Task: estimate the r2SCAN+rVV10 result for tetragonal Cu2Y3Ge2O4 in I4/mmm, no. 139.
Answer: density 5.97 g/cm^3, E_hull (compound itself excluded from the hull) 229 meV/atom, E_coh 5.94 eV per atom and D(E_F) 0.15 per eV per atom

Q: What does r2SCAN meta-GGA give for tetragonal Re2GaAlGe2 (rhenium gallium aluminum germanide) in P4/nmm, no. 129?
A: The net magnetization is 0.00 μB per atom.

Experiment gives CrF2 (P21/c) a density of 3.79 g/cm³ (monoclinic).
Task: estimate the HSE06+D3 result for monoclinic chromium(II) fluoride in P21/c, no. 14.
Answer: calculated E_g^dir 3.92 eV and density 3.87 g/cm^3

Task: estimate the r2SCAN meta-GGA result for cubic Mg-Ni-Pd-In compound MgNiPdIn in F-43m, no. 216.
Answer: elastic shear modulus 35 GPa and E-modulus 95 GPa